NaIO₂F₂ in Cmcm
functional: DFT-LDA
remark: doubtful
hole conductivity effective mass (directional harmonic mean): 2.031 m0

Hf₂PbSrO₆ in P4/nbm
functional: mBJ
remark: doubtful
electron effective mass: 0.80 m0